DFT results

Formula & Case & Functional & Remark & Dissociation energy at 0 K [eV] \\
\hline
gas-phase dissociation HfCp(NH2)2⁺ → HfCp(NH2)⁺ + NH2 & - & ωB97M-V//ωB97X-D3(BJ) & not checked against measurements & 4.88 \\
gas-phase dissociation tBuSH⁺ → StBu⁺ (rearranged) + H & parent molecule: tert-butanethiol & ωB97M-V//ωB97X-D3(BJ) & not checked against measurements & 1.12 \\
anion dissociation (PH$_{2}$Br⁻ → PHBr⁻ + H, gas phase) & - & ωB97M-V//ωB97X-D3(BJ) & not checked against measurements & 2.60 \\
gas-phase reaction CdI$_{2}$⁻ → CdI + I⁻ & - & ωB97M-V//ωB97X-D3(BJ) & not checked against measurements & 1.56 \\
the gas-phase dissociation HfF3Cl⁻ → HfF2Cl⁻ + F & - & ωB97M-V//ωB97X-D3(BJ) & not checked against measurements & 6.24 \\
gas-phase reaction SF$_{5}$Br⁻ → SF$_{5}$ + Br⁻ & - & ωB97M-V//ωB97X-D3(BJ) & not checked against measurements & 1.55 \\
gas-phase dissociation SH(OMe)⁺ → S(OMe)⁺ + H & - & ωB97M-V//ωB97X-D3(BJ) & not checked against measurements & 3.33 \\
gas-phase dissociation BiPh⁻ → Bi + Ph⁻ & - & ωB97M-V//ωB97X-D3(BJ) & not checked against measurements & 2.56 \\